First-principles data

## nickel monosilicide contact on indium arsenide (001)
r2SCAN with HSE06 band edges results
remark: this method failed a lab check: a barrier's change between two contacts on one III–V crystal; this method failed a lab check: a barrier's change between two nitrides or other such compounds on Si or Ge
n-type barrier height: -0.35 eV
p-type barrier height: 0.60 eV

## nickel (111) in contact with lead(II) oxide (001) (litharge type)
r2SCAN+rVV10 with HSE06 band edges results
n-type barrier height: 0.75 eV
observed: Ni on PbO: Schottky barrier for electrons 0.96 eV (300 K)

## 1L gallium telluride on a Pt3Sn (111) electrode
r2SCAN+rVV10 with HSE06 band edges results
remark: this method failed a lab check: a barrier's change between two contacts, against spectra
n-type barrier height: 0.767 eV
p-type barrier height: 1.356 eV

## Al3Sc(111) on SnO2(101) (rutile structure)
r2SCAN+rVV10 with HSE06 band edges results
n-type barrier height: -0.21 eV